Computed values

wurtzite aluminum nitride, Al-on-N antisite (Al_N), total spin moment of 1 μB in the +3 charge state and 0 μB in the +2 charge state, with a metastable structure in the +2 charge state by r2SCAN (remark: one charge is never the lowest (negative U); such values missed their lab check) => emission width at 0 K (electron capture at charge +3) 0.52 eV, emission width at 0 K (hole capture at charge +2) 0.51 eV
baddeleyite-type hafnia, pair made of H at an interstitial site and Ta on the Hf site (H_i–Ta_Hf), total spin moment of 1 μB in the +1 charge state and 0 μB in the 0 charge state, with a metastable structure in the +1 charge state by DD-r2SCAN (remark: one charge is never the lowest (negative U); a lower electronic state was found; one vibration describes it poorly; the host also self-traps holes; such values missed their lab check) => emission width at 0 K (hole capture at charge 0) 0.54 eV
alpha-quartz silicon dioxide (space group #154), pair made of an O vacancy defect and F on the O site (Vac_O–F_O), total spin moment of 1 μB in the 0 charge state and 0 μB in the -1 charge state, with a metastable structure in the -1 charge state by DD-r2SCAN (remark: such values missed their lab check) => emission width at 0 K (electron capture at charge 0) 0.66 eV, emission width at 0 K (hole capture at charge -1) 0.68 eV
4H-silicon carbide, pair made of H at an interstitial site and Sc on the Si site (H_i–Sc_Si), k-type Si site, M = 1 μB (q = -1), M = 0 μB (q = -2), metastable structure at q = -1 by DD-r2SCAN (remark: one charge is never the lowest (negative U); such values missed their lab check) => emission width at 0 K (electron capture at charge -1) 0.54 eV, emission width at 0 K (hole capture at charge -2) 0.33 eV
α-aluminum oxide, Hg on the Al site (Hg_Al), spin-polarized, total moment 1 μB at charge state +2 and 2 μB at charge state +1 by HSE06 (remark: such values missed their lab check) => emission width at 0 K (electron capture at charge +2) 0.68 eV